Computed values

DFT-LDA gives Ta6WC7 in C2/m a density of states within about 0.4 eV of the Fermi level of 0.333 states/eV per atom.
DFT (PBEsol) predicts that GeHfSiW in Pmmm, no. 47 has a density of states within about 0.4 eV of the Fermi level of 0.529 states/eV per atom.
r2SCAN meta-GGA gives Au6In4SnBi in C2/m a density of states within about 0.4 eV of the Fermi level of 0.375 states/eV per atom.
DFT-LDA predicts that ordered Ta₀.₁₂₅Nb₀.₈₇₅C in P2/m, no. 10 has a density of states within about 0.4 eV of the Fermi level of 0.355 states/eV per atom.
r2SCAN meta-GGA predicts that AlC₄Nb₆Si in P6̄m2, no. 187 (+1.5% shear strain between [11-20] and [1-100]) has a density of states within about 0.4 eV of the Fermi level of 0.362 states/eV per atom, an energy relative to the unstrained cell of 1.122 meV/atom and a shear stress of 1.803 GPa.
DFT (PBE) gives V2TaNbO8 in C222 (-3% biaxial strain in the (001) plane) (remark: doubtful) a density of states within about 0.4 eV of the Fermi level of 0.493 states/eV per atom and a spin polarisation near the Fermi level of 88.92 %.
RPBE predicts that ordered Nb₀.₅Ta₀.₅Si in Pmm2, no. 25 (at 2.5 GPa) has a density of states within about 0.4 eV of the Fermi level of 0.470 states/eV per atom.
WC predicts that TaNbW2S4Se4 in P-6m2 (+1.6% biaxial strain in the (0001) plane, other dimensions held) has a density of states within about 0.4 eV of the Fermi level of 0.401 states/eV per atom.
DFT (PBEsol) predicts that Hf₂MoN₆Zr₃ in Cm, no. 8 (-2.25% biaxial strain in the (100) plane) has a density of states within about 0.4 eV of the Fermi level of 0.349 states/eV per atom.
DFT-LDA predicts that Al₂GaNi₉ in P4/mmm, no. 123 (remark: doubtful) has a density of states within about 0.4 eV of the Fermi level of 0.897 states/eV per atom and a spin polarisation near the Fermi level of -11.57 %.
DFT-LDA gives Co₆HfSi₆Zr₂ in C2/m, no. 12 (-1.5% uniaxial strain along [100]) a density of states within about 0.4 eV of the Fermi level of 0.566 states/eV per atom, an energy relative to the unstrained cell of 2.876 meV/atom and a uniaxial stress, positive in tension of -4.537 GPa.
AM05+SOC gives bismuth-I (remark: doubtful) a density of states within about 0.4 eV of the Fermi level of 0.206 states/eV per atom.
r2SCAN+D3(BJ) predicts that NbSe₈Zr₃ in Pmm2, no. 25 (remark: doubtful: the average over energy may be far from the value at the Fermi level itself, and can even change the other way) has a density of states within about 0.4 eV of the Fermi level of 0.391 states/eV per atom.
DFT (PBEsol) gives CaCl2-type vanadium dioxide a density of states within about 0.4 eV of the Fermi level of 0.538 states/eV per atom, a spin polarisation near the Fermi level of 71.51 %, a largest spin moment on one atom of 1.016 μB and an energy relative to the Pnma structure of -37.76 meV/atom.
WC gives Pt3CoSi4 in P21/m (+3% biaxial strain in the (010) plane) a density of states within about 0.4 eV of the Fermi level of 0.278 states/eV per atom.
DFT-LDA gives Mo3TaS8 in P-6m2 a density of states within about 0.4 eV of the Fermi level of 0.175 states/eV per atom.